{"formula": "Cs2AgCuO4", "sg": "Amm2", "xc": "PBEsol+DMFT", "largest lasting moment of a d shell in the paramagnet [μB]": 0.020, "largest instantaneous moment of a d shell [μB]": 0.827}
{"formula": "monoclinic Hf4NbC5", "sg": "C2/m", "case": "neutral C vacancy (site 1 of 3), 30-atom cell", "xc": "PBEsol+DMFT", "largest lasting moment of a d shell in the paramagnet [μB]": 0.072, "largest instantaneous moment of a d shell [μB]": 1.649}
{"formula": "tetragonal Cd4MnSe4Te", "sg": "I-4", "xc": "PBEsol+DMFT", "largest lasting moment of a d shell in the paramagnet [μB]": 4.831, "largest instantaneous moment of a d shell [μB]": 4.848}
{"formula": "tetragonal Sc4RuCu", "sg": "P4/mmm", "xc": "PBEsol+DMFT", "largest lasting moment of a d shell in the paramagnet [μB]": 0.000, "largest instantaneous moment of a d shell [μB]": 1.435, "mass enhancement of the quasiparticles": 1.005}
{"formula": "tetragonal MnGaGe", "sg": "I4/mmm", "case": "neutral Ga vacancy, 30-atom cell", "xc": "PBEsol+DMFT", "largest lasting moment of a d shell in the paramagnet [μB]": 2.704, "largest instantaneous moment of a d shell [μB]": 3.082}
{"formula": "MgMn2F6", "sg": "R-3", "case": "(0001) surface, 10.1 Å film", "xc": "PBEsol+DMFT", "largest lasting moment of a d shell in the paramagnet [μB]": 4.920, "largest instantaneous moment of a d shell [μB]": 4.928}
{"formula": "monoclinic Hf5TiN5(100) surface", "sg": "C2/m", "case": "4.7 Å film", "xc": "PBEsol+DMFT", "largest lasting moment of a d shell in the paramagnet [μB]": 0.083, "largest instantaneous moment of a d shell [μB]": 1.342, "mass enhancement of the quasiparticles": 1.026}
{"formula": "tetragonal Mn4Fe2GeSi", "sg": "P-4m2", "xc": "PBEsol+DMFT", "largest lasting moment of a d shell in the paramagnet [μB]": 2.444, "largest instantaneous moment of a d shell [μB]": 2.849}
{"formula": "trigonal Ba3CaRu2O9", "sg": "P-3m1", "case": "Ru-site Cu, 16.7% Cu", "xc": "PBEsol+DMFT", "largest lasting moment of a d shell in the paramagnet [μB]": 1.981, "largest instantaneous moment of a d shell [μB]": 2.431}
{"formula": "tetragonal Pd9NiSn2", "sg": "P4/mmm", "xc": "PBEsol+DMFT", "remark": "not the ground state", "largest lasting moment of a d shell in the paramagnet [μB]": 0.626, "largest instantaneous moment of a d shell [μB]": 1.049}
{"formula": "YMn4Al8", "sg": "I4/mmm", "xc": "PBEsol+DMFT", "largest lasting moment of a d shell in the paramagnet [μB]": 1.076, "largest instantaneous moment of a d shell [μB]": 2.221}
{"formula": "orthorhombic Fe3Ir(100) surface", "sg": "Pmmn", "case": "8.0 Å film", "xc": "PBEsol+DMFT", "largest lasting moment of a d shell in the paramagnet [μB]": 1.692, "largest instantaneous moment of a d shell [μB]": 2.383, "mass enhancement of the quasiparticles": 2.737}
{"formula": "monoclinic Co2TeO3Cl2", "sg": "P21/m", "case": "2D slab, 2 layers", "xc": "PBEsol+DMFT", "largest lasting moment of a d shell in the paramagnet [μB]": 2.882, "largest instantaneous moment of a d shell [μB]": 2.905}
{"formula": "tetragonal Nb3W2Mo", "sg": "P4/mmm", "xc": "PBEsol+DMFT", "largest lasting moment of a d shell in the paramagnet [μB]": 0.079, "largest instantaneous moment of a d shell [μB]": 1.750, "mass enhancement of the quasiparticles": 1.053}
{"formula": "tetragonal AgZn2MnS4", "sg": "I-42m", "case": "Zn-site Al, 1 in 8", "xc": "PBEsol+DMFT", "largest lasting moment of a d shell in the paramagnet [μB]": 4.296, "largest instantaneous moment of a d shell [μB]": 4.374}
{"formula": "monoclinic Cu3V2O8", "sg": "P21/c", "case": "vanadium-site Si, 1 in 4", "xc": "PBEsol+DMFT", "remark": "not the ground state", "largest lasting moment of a d shell in the paramagnet [μB]": 0.909, "largest instantaneous moment of a d shell [μB]": 0.991}
{"formula": "cubic NbCoSi", "sg": "F-43m", "xc": "PBEsol+DMFT", "largest lasting moment of a d shell in the paramagnet [μB]": 0.061, "largest instantaneous moment of a d shell [μB]": 1.714}
{"formula": "tetragonal Ti2NbMn3", "sg": "P4/mmm", "case": "neutral Mn vacancy (next to 4 Nb and 4 Ti), 24-atom cell", "xc": "PBEsol+DMFT", "largest lasting moment of a d shell in the paramagnet [μB]": 1.772, "largest instantaneous moment of a d shell [μB]": 2.580}
{"formula": "Ti3CrTe8", "sg": "R-3m", "case": "neutral O interstitial, 24-atom cell", "xc": "PBEsol+DMFT", "largest lasting moment of a d shell in the paramagnet [μB]": 3.488, "largest instantaneous moment of a d shell [μB]": 3.690}
{"formula": "MoMnIr2", "sg": "P4/mmm", "case": "neutral Mo-on-Mn antisite, 32-atom cell", "xc": "PBEsol+DMFT", "largest lasting moment of a d shell in the paramagnet [μB]": 1.233, "largest instantaneous moment of a d shell [μB]": 2.338}
{"formula": "Mn2Ta2O7", "sg": "C2/m", "xc": "PBEsol+DMFT", "remark": "not the ground state", "largest lasting moment of a d shell in the paramagnet [μB]": 4.853, "largest instantaneous moment of a d shell [μB]": 4.868}
{"formula": "Mn2CoAl", "sg": "F-43m", "case": "Ag substituting for Mn (next to 4 Al and 4 Mn), 6.25% Ag", "xc": "PBEsol+DMFT", "largest lasting moment of a d shell in the paramagnet [μB]": 3.317, "largest instantaneous moment of a d shell [μB]": 3.530}
{"formula": "Hf3Zr3MnSn2", "sg": "P-62m", "xc": "PBEsol+DMFT", "largest lasting moment of a d shell in the paramagnet [μB]": 0.452, "largest instantaneous moment of a d shell [μB]": 2.014}
{"formula": "WIrCo2", "case": "(010)-oriented slab, about 9 Å thick ({10-10} on the underlying hexagonal axes), with Rh for the outermost Ir", "xc": "PBEsol+DMFT", "largest lasting moment of a d shell in the paramagnet [μB]": 0.322, "largest instantaneous moment of a d shell [μB]": 1.503, "mass enhancement of the quasiparticles": 1.406}
{"formula": "Cu2MnSiSe4", "sg": "I-42m", "case": "B substituting for Si, 1 in 4", "xc": "PBEsol+DMFT", "largest lasting moment of a d shell in the paramagnet [μB]": 4.789, "largest instantaneous moment of a d shell [μB]": 4.812}
{"formula": "tetragonal SnMoO4", "sg": "I41md", "xc": "PBEsol+DMFT", "remark": "not the ground state", "largest lasting moment of a d shell in the paramagnet [μB]": 1.757, "largest instantaneous moment of a d shell [μB]": 2.162}
{"formula": "trigonal Hf5TiC3N3", "sg": "P3m1", "xc": "PBEsol+DMFT", "largest lasting moment of a d shell in the paramagnet [μB]": 0.077, "largest instantaneous moment of a d shell [μB]": 1.476}
{"formula": "Hf5TiSi6", "sg": "C2", "xc": "PBEsol+DMFT", "largest lasting moment of a d shell in the paramagnet [μB]": 0.079, "largest instantaneous moment of a d shell [μB]": 1.626, "mass enhancement of the quasiparticles": 1.037}
{"formula": "orthorhombic CaCu2O3(100) surface", "sg": "Pmmn", "case": "6.1 Å film", "xc": "PBEsol+DMFT", "largest lasting moment of a d shell in the paramagnet [μB]": 0.856, "largest instantaneous moment of a d shell [μB]": 0.949}
{"formula": "tetragonal SrNiSiN", "sg": "P4/nmm", "xc": "PBEsol+DMFT", "largest lasting moment of a d shell in the paramagnet [μB]": 0.011, "largest instantaneous moment of a d shell [μB]": 0.708}
{"formula": "Zr2Ni2GeSb", "sg": "I-42d", "case": "(110) surface, 8.4 Å film", "xc": "PBEsol+DMFT", "largest lasting moment of a d shell in the paramagnet [μB]": 0.041, "largest instantaneous moment of a d shell [μB]": 1.022, "mass enhancement of the quasiparticles": 1.050}
{"formula": "monoclinic Sr2CuP2O8", "sg": "C2/m", "case": "neutral O self-interstitial, 26-atom cell", "xc": "PBEsol+DMFT", "remark": "not the ground state", "largest lasting moment of a d shell in the paramagnet [μB]": 0.859, "largest instantaneous moment of a d shell [μB]": 0.938}